Ca<sub>2</sub>FeAlAsO<sub>3</sub> [P4/nmm]
functional: DFT (r2SCAN)
C11: 189 GPa
C12: 115 GPa
C13: 61.3 GPa
C33: 160 GPa
C44: 77.0 GPa
C66: 116 GPa

BaMnIrO<sub>6</sub> [P312]
functional: r²SCAN+U
average Ba Bader charge: 1.71 e
average Mn Bader charge: 2.01 e
average Ir Bader charge: 2.26 e
average O Bader charge: -1.00 e

Ca<sub>5</sub>PbCl<sub>12</sub> [C2/m]
functional: r²SCAN+rVV10
average Ca Bader charge: 1.60 e
average Pb Bader charge: 1.32 e
average Cl Bader charge: -0.78 e

Li<sub>3</sub>SrNbN<sub>3</sub> [R-3]
functional: DFT (r2SCAN)
electron DOS effective mass: 9.1 m₀
effective conduction band density of states (300 K): 6.9e+20 per cm³
CB1–CB2 separation: 0.00 eV
effective mass of holes: 7.7 m₀
hole density-of-states effective mass: 14 m₀
N<sub>V</sub> (300 K): 1.3e+21 per cm³

MgPd<sub>2</sub>Bi [P4/mmm]
functional: DFT (r2SCAN)
average Mg Bader charge: 1.59 e
average Pd Bader charge: -0.94 e
average Bi Bader charge: 0.29 e

RbPbHgBr5 [C2/c]
functional: r²SCAN+rVV10
minimum mercury–bromine bond distance d<sub>min</sub>: 2.62 Å
minimum lead–bromine bond distance d<sub>min</sub>: 2.92 Å
minimum rubidium–bromine bond distance d<sub>min</sub>: 3.35 Å

CaCuAl<sub>3</sub> [I4mm]
functional: DFT (r2SCAN)
C11: 133 GPa
C12: 26.8 GPa
C13: 58.7 GPa
C33: 109 GPa
C44: 48.8 GPa
C66: 47.6 GPa

Ca<sub>5</sub>Ir<sub>2</sub>Zn<sub>5</sub> [C2/m]
functional: DFT (r2SCAN)
cell volume per atom: 23 Å³/atom

ordered RbNa<sub>0.5</sub>Li<sub>0.5</sub>Te [Ibam]
functional: hybrid DFT (HSE06)
calculated E<sub>g</sub>: 3.0 eV

guanidinium tribromocadmate [C2/c]
functional: r²SCAN with spin–orbit coupling
spin-orbit-induced spin splitting in the valence band: 0.00 meV
k-linear spin-splitting coefficient of the valence band: 0.00 eV Å
conduction-band spin splitting: 0.00 meV
k-linear conduction-band spin-splitting coefficient: 0.00 eV Å

Y<sub>2</sub>AgZn<sub>3</sub>Al<sub>4</sub> [P-4m2]
functional: DFT (r2SCAN)
number of electrons in occupied 3p states per Al atom: 2.8
occupied Al 3p band center relative to the Fermi level: -2.99 eV

Sr<sub>2</sub>Rh<sub>4</sub>PtSn<sub>3</sub> [P-4m2]
functional: DFT (r2SCAN)
calculated fundamental gap including spin–orbit effects: 0.00 eV

In2Ga9Al [P4/mmm]
functional: DFT (r2SCAN)
minimum gallium–aluminum bond distance d<sub>min</sub>: 2.72 Å
Ga–Ga nearest-neighbor distance: 2.72 Å
minimum indium–gallium bond distance d<sub>min</sub>: 3.00 Å

MnNiRhZn [F-43m]
functional: DFT (r2SCAN)
wavelength of the dip in R(λ): 410 nm
reflectivity at the dip: 43 %

AgCrS2 [R3m]
functional: DFT (r2SCAN)
linear pressure coefficient of E<sub>g</sub>: 2.0 meV/GPa
calculated band-gap deformation potential dE_g/d ln V: -0.16 eV
calculated a<sub>V</sub> (lowest direct gap): -0.18 eV
slope of ln(magnetic moment) vs. ln(volume): 0.45
inverse volume compressibility: 83.1 GPa

C16H12O11U [P-1]
functional: r²SCAN+rVV10
number of electrons in occupied 2p states per C atom: 2.6
band center ε_2p − E<sub>VBM</sub> of occupied C states: -4.43 eV
number of electrons in occupied 2p states per O atom: 4.6
band center ε_2p − E<sub>VBM</sub> of occupied O states: -3.34 eV